When YOsH₆ (R-3m) is calculated with DFT (LDA), the volume is 7.8 Å^3/atom.